Relaxed structures from a DFT study of Si on Al's site near the interface of amorphous Al2O3 on amorphous InGaZnO4

They can include metastable forms and reference structures, such as a clean host or a free molecule. Learned potentials proposed many of the starting structures, and made any amorphous part.

A periodic cell (Al103Ga40In40O316SiZn40, charge +1), relaxed in HSE06:
540
Lattice="11 11 0 -11 11 0 0 0 25.6374" pbc="T T T"
O -3.429 9.459 0.225
O 7.574 9.463 0.213
O 0.261 9.906 0.233
O 0.243 20.895 0.221
Ga -2.694 3.742 0.296
Ga -2.697 14.76 0.3
In 2.59 3.951 0.492
In 2.578 14.952 0.486
O -5.313 7.197 0.644
O 5.7 7.2 0.648
Zn 6.908 11.225 0.649
Zn -4.095 11.223 0.653
Zn -7.488 11.548 0.652
Zn 3.539 11.549 0.666
In -1.597 9.072 1.046
In -1.602 20.062 1.041
O -2.015 5.318 1.065
In -0.043 6.121 1.142
In -7.436 7.519 1.067
In 3.579 7.519 1.063
O 1.39 7.703 1.12
Ga -5.312 16.312 1.066
O -2.022 16.331 1.086
Ga 5.681 16.312 1.058
In -0.05 17.129 1.133
O 1.377 18.71 1.109
O -5.176 14.219 1.171
O 5.835 14.223 1.166
O 3.836 5.399 1.286
O 3.83 16.397 1.288
O -1.916 2.677 1.612
Zn -0.002 2.872 1.609
O -7.676 9.824 1.593
O 3.338 9.817 1.589
O -7.958 13.202 1.643
O 3.057 13.211 1.639
O -1.924 13.689 1.613
Zn -0.014 13.89 1.612
O 0.382 0.937 1.716
O 0.386 11.959 1.724
Zn -9.555 9.645 1.814
Zn 1.46 9.641 1.818
O 0.921 4.464 2.189
O 0.918 15.478 2.181
O -5.176 11.288 2.34
O 5.821 11.289 2.33
O -1.343 7.527 2.514
O -2.196 10.561 2.485
O 8.803 10.556 2.484
O -1.339 18.534 2.518
Ga -5.186 13.11 2.568
Ga 5.81 13.112 2.561
O -4.622 5.574 2.848
Zn -2.561 5.798 2.909
O -4.623 16.564 2.857
Zn -2.553 16.799 2.94
O -6.72 7.713 3.073
O 4.289 7.704 3.072
Ga -0.632 11.291 3.083
Ga 10.368 11.284 3.084
Ga -8.148 13.015 3.445
Ga 2.847 13.026 3.436
Zn -2.14 2.861 3.516
O 0.41 9.72 3.484
In -6.741 9.887 3.471
In 4.267 9.882 3.468
Zn -2.143 13.86 3.519
O 0.418 20.726 3.502
O 1.064 6.702 3.72
O 1.077 17.721 3.714
O -3.84 13.069 3.831
O 7.161 13.069 3.817
Ga -0.252 7.969 3.94
O -6.394 13.67 3.885
O 4.605 13.671 3.878
Ga -0.244 18.976 3.944
Ga 1.354 4.861 3.974
Zn -5.997 15.675 3.983
Zn 4.991 15.682 3.957
Ga 1.357 15.879 3.965
In -3.626 10.908 4.125
In 7.373 10.915 4.114
O 2.913 11.358 4.146
O -8.092 11.355 4.175
O -1.697 4.559 4.25
Zn 2.88 7.115 4.261
In -4.991 7.338 4.272
In 6.013 7.331 4.268
O -1.68 15.547 4.27
Zn 2.89 18.121 4.286
O 1.648 3.002 4.374
O -4.985 9.392 4.415
O 6.023 9.39 4.415
O 1.648 14.016 4.368
O -0.882 1.449 4.49
O -0.878 12.461 4.482
O 3.219 5.181 4.582
O 3.218 16.183 4.569
O -3.111 6.925 4.997
Zn 1.606 10.179 5.021
O -3.108 17.889 4.985
O 2.967 8.829 5.124
Zn -9.402 10.174 5.067
O -8.033 8.833 5.151
O -2.249 10.09 5.499
O 8.727 10.069 5.492
Ga -5.266 13.416 5.495
Ga 5.719 13.421 5.493
O -4.813 15.222 5.543
O 6.162 15.233 5.521
Zn 0.168 2.934 5.693
O -0.37 8.122 5.735
Zn 0.14 13.977 5.674
O -0.383 19.121 5.739
O 0.869 4.903 5.91
In -2.759 5.034 5.929
O -4.427 11.876 5.941
O 6.609 11.906 5.945
O 0.87 15.929 5.899
In -2.73 16.006 5.963
O 5.072 6.846 6.12
O -5.947 6.854 6.115
In 2.812 4.069 6.401
In 2.802 15.051 6.379
In 9.77 11.518 6.475
In -1.227 11.56 6.481
In -2.369 19.219 6.522
In -2.344 8.248 6.551
O 4.158 13.335 6.587
O -6.826 13.371 6.601
Zn 0.273 6.547 6.707
O 0.83 10.756 6.716
Zn 0.288 17.567 6.726
O -10.204 10.722 6.768
In -7.115 8.319 6.941
In 3.877 8.299 6.921
O -1.254 13.623 7.04
O -1.202 2.57 7.076
Zn 2.754 11.95 7.087
Zn -8.195 11.952 7.116
O 1.547 2.54 7.218
O 1.511 13.55 7.19
Zn -5.361 5.388 7.34
O -6.829 10.413 7.324
O 4.18 10.393 7.276
O -1.62 6.323 7.354
Zn -5.326 16.409 7.365
O -1.608 17.34 7.367
O 1.733 7.705 7.599
O 1.723 18.717 7.648
In -4.606 10.845 7.684
In 6.392 10.827 7.654
O -3.54 4.399 7.752
O -3.923 8.841 7.8
O 7.078 8.827 7.793
O -3.534 15.472 7.809
Ga 0.824 9.323 7.899
O 4.007 15.5 8.02
Ga 0.815 20.322 7.998
O 4.019 4.538 8.052
O -2.539 11.448 8.157
O 8.47 11.413 8.165
In 8.113 13.542 8.489
In -2.875 13.598 8.527
O -0.852 9.067 8.642
Ga -6.55 13.733 8.556
Ga 4.43 13.711 8.556
O -4.881 12.92 8.657
O 6.104 12.885 8.66
In 0.259 3.013 8.813
In 0.267 14.037 8.815
O -0.826 20.091 8.833
Zn -2.474 5.525 8.982
O -6.759 8.331 9.026
O 4.205 8.329 9.025
Zn -2.386 16.581 9.033
O -7.622 12.195 9.127
O 3.352 12.159 9.097
O -5.031 6.098 9.231
Ga -7.079 10.219 9.225
Ga 3.896 10.228 9.158
O 5.967 6.148 9.275
O 1.985 9.777 9.334
O -8.983 9.793 9.384
O -1.555 3.813 9.645
Zn 2.234 7.617 9.559
In -4.661 8.132 9.616
In 6.316 8.175 9.625
O -0.01 12.116 9.561
Zn 2.267 18.578 9.589
O -0.013 1.159 9.704
O -1.522 14.84 9.651
O -5.267 10.407 9.809
O 5.711 10.378 9.779
In -1.609 10.946 9.988
In 9.416 10.897 10.002
O 1.682 14.904 10.034
O 1.645 3.901 10.074
Ga -1.002 7.911 10.13
Zn -9.275 11.55 10.139
Zn 1.694 11.527 10.139
O -2.659 7.062 10.21
Ga 4.678 5.321 10.269
Ga 4.727 16.284 10.305
O -2.646 18.105 10.337
O 0.484 6.909 10.394
O 4.526 14.429 10.372
O -6.455 14.464 10.375
Ga -0.968 18.969 10.401
Zn 6.164 12.228 10.547
O 0.515 17.936 10.46
Zn -4.826 12.282 10.551
O -2.876 12.539 10.587
O 8.118 12.488 10.597
O 3.192 6.418 10.73
O 3.278 17.43 10.741
Ga 2.926 3.043 11.197
Ga 2.884 14.039 11.214
O -1.247 9.376 11.292
O -1.163 20.472 11.495
In 1.23 5.328 11.603
In 1.171 16.304 11.62
In -1.851 2.904 11.663
O -8.727 12.431 11.733
O 2.209 12.418 11.727
O -7.502 9.384 11.79
In -1.772 13.848 11.763
Ga -6.682 7.501 11.93
Ga 4.194 7.518 11.941
O -5.02 8.463 11.922
O 5.868 8.498 11.945
O 3.351 9.342 11.857
Zn -3.581 17.189 11.901
O -5.502 5.905 11.981
O 5.409 5.928 11.978
Zn -3.44 6.297 11.96
O 5.257 12.241 12.219
O -5.705 12.254 12.237
Zn -5.881 10.342 12.344
O -0.022 14.667 12.307
O -0.004 3.326 12.367
O -2.779 4.575 12.436
Zn 4.898 10.386 12.391
O -2.831 15.548 12.445
O 2.848 15.288 12.535
O 2.836 4.259 12.557
O -0.862 12.072 12.793
Ga 0.912 1.506 12.936
O 10.184 11.784 12.898
Ga -1.196 8.941 13.085
Ga 0.959 12.267 13.067
O -2.672 7.745 13.217
Ga -0.441 20.906 13.226
Ga -8.55 9.103 13.278
Zn 4.373 4.935 13.45
O 0.543 8.226 13.388
Ga 2.262 9.086 13.352
Zn 4.384 15.924 13.424
O 0.703 19.372 13.382
O 0.416 5.543 13.537
O 3.284 7.307 13.496
O 3.404 18.382 13.495
O 0.512 16.659 13.617
O -2.922 18.563 13.568
Ga 6.474 8.475 13.744
Ga 5.95 13.035 13.687
Ga -5.035 13.074 13.698
O 7.817 13.171 13.718
Ga -4.279 8.425 13.767
O -9.587 10.738 13.779
O -3.19 13.184 13.779
O 1.528 10.73 13.924
O 5.912 14.843 13.985
O -5.064 14.894 14.043
Al 0.063 3.93 14.143
Al -3.228 4.055 14.062
O -4.726 10.173 14.05
O 6.142 10.222 14.079
Al -3.194 15.044 14.091
Al 0.085 15.014 14.114
O 1.024 13.522 14.348
O 1.027 2.474 14.426
Al 0.61 6.901 14.581
O -1.49 9.93 14.576
Al 0.642 18.059 14.566
O 9.588 10.003 14.804
In -1.665 12.073 14.81
O -1.569 3.713 14.889
In 9.253 12.12 14.906
O -1.553 14.792 14.869
O -7.825 9.302 15.048
O -3.502 5.562 15.053
O 3.079 9.184 15.106
O -3.439 16.651 15.11
Si -2.531 18.033 15.08
O -5.211 7.601 15.231
O 5.667 7.584 15.226
Al -7.335 7.532 15.325
Al 3.623 7.464 15.33
O 4.138 5.658 15.386
O -5.659 12.449 15.361
O 5.308 12.478 15.367
O 4.14 16.72 15.352
O -0.928 18.277 15.409
Al -9.064 10.458 15.522
O 1.953 6.689 15.646
O -0.792 7.204 15.578
Al -4.797 10.919 15.65
Al 1.949 10.424 15.676
Al 6.117 10.935 15.699
O 1.96 17.808 15.669
Al -5.154 5.697 15.826
O 3.087 14.428 15.839
O 3.099 3.371 15.885
Al -5.169 16.682 15.919
Al -1.143 8.951 16.014
O 0.693 15.288 16.042
Al 1.441 2.501 16.145
O 0.671 4.254 16.061
Al 2.472 5.019 16.106
Al -2.347 6.481 16.075
Al 1.424 13.531 16.091
Al 2.442 16.075 16.068
O 8.081 8.233 16.17
O -3.16 11.274 16.213
O 7.75 11.336 16.245
O -8.757 11.946 16.313
O 2.264 11.998 16.3
Al -1.125 20.013 16.282
O 0.618 20.548 16.321
O -2.766 8.239 16.38
O 0.459 9.652 16.388
Al -6.356 13.747 16.431
Al 4.592 13.778 16.425
O -0.455 1.864 16.541
O -0.457 12.888 16.473
Al -1.172 3.566 16.715
Al -1.208 14.596 16.708
O -5.437 9.733 16.778
O 5.492 9.724 16.801
O -5.188 15.068 16.764
O 5.763 15.106 16.767
Al -4.438 8.221 16.93
Al 6.456 8.177 16.955
O -2.05 5.135 17.212
O -7.079 7.683 17.277
O 3.889 7.652 17.29
O -2.94 13.726 17.27
O 8.082 13.809 17.268
O -2.1 16.049 17.328
O -4.316 6.386 17.362
O -4.524 17.421 17.434
Al -3.712 4.331 17.627
O 2.708 10.155 17.676
Al -3.667 15.268 17.664
O -8.182 10.181 17.78
Al -3.095 12.086 17.786
Al 7.858 12.16 17.804
O 2.496 16.238 17.837
O 2.494 5.204 17.869
Al -6.743 9.3 17.87
Al 4.152 9.287 17.855
O -6.67 12.911 17.934
O 4.302 12.936 17.929
O 1.568 13.575 18.048
Al 1.113 20.59 18.026
O 1.562 2.559 18.068
Al 0.968 9.569 18.103
Al 2.637 12.049 18.139
Al -8.317 12.037 18.151
Al 2.711 17.888 18.342
O -0.927 20.086 18.276
Al 2.72 6.857 18.375
O -0.656 3.509 18.52
O -0.618 14.486 18.52
Al -0.116 1.764 18.613
O 1.369 7.934 18.579
O -0.796 9.08 18.614
Al -0.1 12.771 18.633
Al 1.15 15.292 18.637
O 1.335 18.961 18.565
Al 1.152 4.29 18.68
O -4.264 8.483 18.714
O 6.788 8.52 18.695
O -4.511 11.486 18.666
O 6.458 11.528 18.656
O 9.307 11.799 18.732
O -10.162 11.16 18.797
O 0.881 11.199 18.834
O -1.661 11.778 18.757
O 0.122 5.738 18.933
O 0.128 16.747 18.884
Al -1.551 16.051 19.138
Al -3.813 17.756 19.131
Al -1.541 5.047 19.237
Al -3.795 6.775 19.158
Al -0.338 18.414 19.23
O -3.535 4.741 19.337
O -2.059 6.825 19.343
Al -0.305 7.433 19.306
O -2.071 17.846 19.343
O -3.614 15.744 19.366
Al -5.862 12.493 19.489
Al 5.101 12.505 19.48
O 4.546 9.327 19.626
Al 9.467 10.261 19.568
O -6.427 9.325 19.657
Al -1.515 10.289 19.682
Al -4.61 9.945 19.822
Al 6.377 9.957 19.788
O -7.654 11.891 19.897
O 3.347 11.867 19.875
O 3.45 17.742 19.939
O 3.458 6.719 19.97
O -5.06 6.378 20.346
O 1.885 15.232 20.333
O 0.458 1.885 20.417
O 1.884 4.221 20.363
O 5.953 6.413 20.39
O 0.466 12.901 20.444
O -3.002 10.154 20.53
O 8.004 10.17 20.481
O -5.021 13.783 20.477
O 5.972 13.805 20.453
Al -10.031 11.165 20.678
Al 0.972 11.193 20.728
Al -6.155 7.753 20.756
Al 4.843 7.762 20.757
O -8.918 9.747 20.832
Al -4.852 15.627 20.795
Al 6.142 15.621 20.796
O 2.062 9.751 20.854
Al -7.237 10.469 20.943
Al 3.753 10.458 20.948
O -5.431 11.334 20.896
O 5.566 11.353 20.885
O -1.254 15.713 20.898
O -1.238 4.698 20.959
O 0.102 7.466 21.03
Al 2.937 16.473 21.048
O 0.09 18.498 20.954
O -0.542 21.285 20.992
Al 2.949 5.459 21.086
O -0.556 10.371 21.107
O 6.188 8.813 21.447
Al 1.289 2.966 21.473
O -4.789 8.759 21.47
Al 1.291 14 21.469
O 4.365 15.58 21.642
O 4.372 4.555 21.657
Al 0.02 16.792 21.748
Al 1.652 19.161 21.745
Al 0.056 5.767 21.825
Al 1.657 8.167 21.785
Al -4.399 12.653 21.829
Al 6.586 12.666 21.811
O -7.396 8.217 22.008
O 3.609 8.247 22.012
Al 7.591 9.629 22.111
O 1.787 17.277 22.114
O 1.822 6.271 22.169
Al -3.408 9.606 22.157
O 8.249 13.344 22.239
O -3.823 4.854 22.306
O -2.737 13.338 22.255
O -3.82 15.839 22.314
Al -2.142 4.189 22.4
Al -2.125 15.2 22.363
O -10.034 11.442 22.489
O 0.998 11.465 22.541
O -8.325 13.424 22.503
O 2.679 13.463 22.506
O 0.438 3.956 22.631
O 0.398 14.965 22.611
O -7.151 10.914 22.754
O 3.861 10.939 22.753
Al -0.409 21.209 22.816
Al -0.392 10.241 22.886
Al -6.867 14.331 22.915
Al 4.135 14.368 22.915
O -1.939 9.071 23.006
O 9.053 9.07 22.956
O -4.015 11.095 23.013
O 7 11.113 23
O -1.226 16.943 23.047
O -1.214 5.925 23.101
O -5.404 13.361 23.138
O 5.599 13.392 23.123
O 0.753 19.842 23.249
O 0.765 8.856 23.283
Al -8.567 11.816 23.282
Al 2.464 11.857 23.307
O -5.968 6.453 23.615
O 5.038 6.462 23.612
Al -6.858 7.916 23.636
Al 4.147 7.922 23.637
Al -4.423 5.76 23.714
Al -5.661 10.841 23.726
Al 5.351 10.842 23.718
Al -4.421 16.755 23.709
Al -1.724 18.458 23.736
Al -1.717 7.453 23.766
Al 8.679 12.7 23.85
Al -2.297 12.735 23.875
O 9.977 11.509 24.142
O -1.697 3.528 24.191
O -3.418 7.162 24.192
O -5.642 9.133 24.241
O 5.365 9.138 24.237
O -1.011 11.534 24.187
O -1.693 14.55 24.205
O -3.416 18.162 24.181
Al 0.092 3.905 24.32
Al 0.097 14.923 24.31
O -6.945 14.463 24.68
O 4.058 14.477 24.68
O 2.831 8.056 24.768
O 2.822 19.055 24.762
O -8.89 11.505 24.941
Al 1.042 8.393 25.013
O 2.136 11.53 24.964
Al -5.293 13.634 25.026
Al 5.71 13.645 25.017
Al 1.03 19.389 24.992
O -4.308 4.611 25.102
O -4.309 15.619 25.112
O 0.998 5.098 25.22
O -0.728 7.654 25.229
Al -4.451 8.217 25.186
Al 6.554 8.216 25.177
O -5.819 11.801 25.228
O 5.191 11.81 25.214
O -3.505 12.956 25.179
O 7.497 12.952 25.173
O 0.998 16.122 25.206
O -0.739 18.651 25.204
O 0.546 2.539 25.323
O 0.571 13.567 25.327
Al 0.404 0.72 25.474
Al 0.429 11.741 25.493
